hybrid DFT (HSE06) predicts that CeZrPd$_2$Sb$_2$ (C2/m) (under uniaxial strain of +3% in the [11$\bar{2}$0] direction, other dimensions fixed) has a maximum atom-resolved spin moment of 0.996 μB. DFT (r2SCAN) gives LaFeF$_6$ (Fm$\bar{3}$m) (ε$_{biax}$ = -0.8% in the (110) plane) a maximum atom-resolved spin moment of 4.189 μB, an E$_{strained}$ − E$_{unstrained}$ of 0.946 meV/atom and a mean in-plane stress σ$_∥$ (positive = tensile) of -0.989 GPa.